Task: estimate the HSE06 result for a sheet of BiInSe3 (+1.5% biaxial strain in its plane).
Answer: theoretical Eg (direct) 2.030 eV

Q: What does GLLB-SC give for monoclinic Ge1 Si2 [Cm] (ε = +2% along [100], all other strain components zero)?
A: The theoretical Eg (direct) is 0.776 eV.

Q: What does PBE give for Na6Cl5Br [Cmmm]?
A: The theoretical Eg (direct) is 4.796 eV.

Task: estimate the PBE result for monoclinic Al1 In1 Sb2 [Cm] (uniaxially strained by +2% along [001]).
Answer: theoretical Eg (direct) 0.428 eV

Task: estimate the HSE06@PBE result for orthorhombic Li2 Nb1 O6 Ta1 [Amm2] (+1.5% equibiaxial strain in (100), other strain components zero).
Answer: theoretical Eg (direct) 5.498 eV

Task: estimate the r2SCAN result for tetragonal lutetium niobate (LuNbO4) [P-4m2].
Answer: theoretical Eg (direct) 2.360 eV

Q: What does r2SCAN give for cubic germanium monotelluride [Fm-3m]?
A: The theoretical Eg (direct) is 0.157 eV.

Experimentally, Zn0.6Mg0.4O (alloy, wurtzite, P63mc) has an optical gap of 4.35 eV (film, 298 K, direct-gap plot, excitonic edge, barrier layer, optical transmittance).
Q: What does PBE give for rhombohedral Mg2 O5 Zn3 [R3m] (external pressure of 2 GPa)?
A: The theoretical Eg (direct) is 1.341 eV.

Q: What does PBE+D3 give for monoclinic As1 O10 P1 Sb2 [C2] (uniaxially strained by -0.75% along [001])?
A: The theoretical Eg (direct) is 2.074 eV.

Task: estimate the PBEsol result for Ga3PAs2 [Cmc21] (on the lattice of Al3PAs2).
Answer: theoretical Eg (direct) 0.788 eV

Task: estimate the GW (G0W0@PBE) result for trigonal O8 Si2 Sn1 Ti1 [P3].
Answer: theoretical Eg (direct) 6.430 eV

Task: estimate the r²SCAN+rVV10 result for orthorhombic Hf2 O8 Ti1 Zr1 [Amm2].
Answer: theoretical Eg (direct) 3.267 eV